Simulation summary

ScBa2BiO6 (P4/mmm, tetragonal), P4/mmm order with 67% unlike pairs by PBEsol => formation energy from the elements -2.5 eV atom⁻¹
ordered Zr0.25Ti0.75Si2 (C222, orthorhombic) by rSCAN (remark: doubtful: it includes the strain energy of another functional's geometry) => formation energy from the elements -0.5 eV atom⁻¹